Computed values

formula & space group & system & experimental value & functional & remark & result \\
\hline
Rb$_{2}$CuBr$_{7}$ & I4/mmm, no. 139 & - & - & evGW0@PBEsol & - & theoretical E$_{g}$^dir 1.994 eV \\
Hf$_{2}$Mn & C2/m, no. 12 & - & - & DFT (r2SCAN) & doubtful: a missing or small moment may come from starting with too little spin, or none & DOS near E$_{F}$ (about ±0.2 eV) 1.052 states/eV per atom \\
HfTaNb$_{2}$W$_{4}$ & C2/m, no. 12 & - & - & PET-OMat-S (machine-learned potential) & without LO-TO splitting & highest phonon wavenumber at q = 0 (without LO–TO splitting) 238 cm-1 \\
KMoOsO$_{6}$ & P312, no. 149 & - & - & SCAN & - & highest spin moment of any atom 2.018 μB \\
La2CuP2O & C2/m & -1.5% biaxial strain in the (001) plane, other dimensions held & - & SOGGA & - & DOS near E$_{F}$ (about ±0.4 eV) 0.160 states/eV per atom \\
InSnO$_{3}$ & P-31m, no. 162 & (0001)-plane biaxial strain: -2.4%, cell clamped out of plane & - & DFT (PBEsol) & - & theoretical E$_{gap}$ 1.23 eV \\
high-temperature BaSiO$_{3}$ & - & at 3 GPa & - & DFT (PBEsol) & - & theoretical E$_{gap}$ 4.94 eV \\
In$_{2}$Ga$_{2}$Te$_{3}$S & Cmmm, no. 65 & - & - & optB86b-vdW & doubtful: it includes the strain energy of another functional's geometry & ΔH$_{f}$ -0.36 eV per atom \\
Sr$_{2}$CuH$_{6}$ & P-3m1, no. 164 & - & - & SevenNet-0 (machine-learned potential) & - & bulk modulus B 50 GPa \\
beta-YbBO$_{3}$ & - & - & YbBO3 (phase not stated): refractive index = 1.822 (at 589 nm, greatest principal value) & rSCAN & - & optical absorption threshold at 10 per micron 7.160 eV; 589 nm reflectivity 8.128 %; refractive index at 589 nm 1.798; Im(ñ) at 589 nm 0.000; refractive index at 193 nm 2.167; Im(ñ) at 193 nm 0.015 \\
In6WO12 & R-3 & +1.6% biaxial strain in the (10-10) plane & - & MACE-MPA-0 (machine-learned potential) & - & E$_{strain}$ 4.467 meV per atom; half-trace of the in-plane stress tensor (compression negative) 3.374 GPa \\
TaAu5 & Cmmm & - & - & hybrid DFT (HSE06) & - & ΔH$_{f}$ 0.10 eV per atom \\
MgPd$_{2}$Ag & Fm-3m, no. 225 & - & - & DFT (PBEsol) & - & cell volume per atom 15.5 Å³/atom \\
MgCdHgTe3 & C2221 & - & - & r2SCAN+D4 & - & m$_{e}$* 0.10 m_0 \\
Ga2SSeTe & Pm & - & - & r2SCAN+D3(BJ) & - & mean bond length between the Ga site and its 6 nearest neighbours 2.753 Å \\
CsYMnCl$_{6}$ & P-31c, no. 163 & - & - & DFT (PBEsol) & - & net spin moment 0.56 μB/atom \\
Fe$_{5}$Pt$_{2}$ & C2/m, no. 12 & - & - & DFT (PBEsol) & - & ΔH$_{f}$ -0.05 eV per atom \\
Ta$_{3}$Nb$_{4}$C$_{2}$N$_{5}$ & R3m, no. 160 & at 12 GPa & - & DFT (PBEsol) & - & DOS near E$_{F}$ (about ±0.4 eV) 0.379 states/eV per atom \\
In2Si2O7 & C2/m & -3% biaxial strain in the (010) plane & - & DD-RSH-CAM & - & theoretical E$_{gap}$ 6.67 eV \\
W & - & - & - & hybrid DFT (HSE06) & - & DOS near E$_{F}$ (about ±0.4 eV) 0.360 states/eV per atom \\
Ti$_{2}$HfC & P6$_{3}$/mmc, no. 194 & - & - & DFT (PBEsol) & - & bulk modulus B 139 GPa \\
RhAgPtNiAl$_{4}$ & Pmmm, no. 47 & - & - & rMS-RPBEl & - & theoretical E$_{gap}$ 0.00 eV \\
IrCo$_{6}$Ni$_{5}$ & Cmmm, no. 65 & +1.5% axial strain in the [001] direction & - & HISS & - & DOS near E$_{F}$ (about ±0.4 eV) 0.337 states/eV per atom; DOS spin polarization near E$_{F}$ -38.20 %; highest spin moment of any atom 2.102 μB \\
rhombohedral perovskite BiAlO$_{3}$ & - & ε = +2.4% along [11-20], all other strain components zero & - & DFT (PBEsol) & - & E$_{strain}$ 5.394 meV per atom; uniaxial stress (+ tensile, − compressive) 6.882 GPa \\